SiO2 (amorphous), one HCl molecule / r²SCAN+rVV10 (remark: not checked against measurements; a learned potential made the glass) / solution energy at the lowest site (from the free gas, negative if bound, median over 5 cells): -0.46 eV / solution energy at the lowest site with zero-point energy (from the free gas, negative if bound, median over 5 cells): -0.40 eV
a-Si:H (10% H, H12Si108 cell), one HF molecule / r²SCAN+rVV10 (remark: not checked against measurements; a learned potential made the glass; for the intact gas, which may also react with the glass) / solution energy at the lowest site (from the free gas, negative if bound, median over 5 cells): -0.36 eV / solution energy at the lowest site with zero-point energy (from the free gas, negative if bound, median over 5 cells): -0.33 eV
hydrogenated amorphous silicon nitride (SiN:H) with 20% H (modelled as Si44N62H26), one He atom / PBE0-D3(BJ) on r²SCAN+rVV10 geometries (remark: not checked against measurements; the glass is a bond-switching model) / solution energy at the lowest site (from the free gas, negative if bound, median over 5 cells): 0.01 eV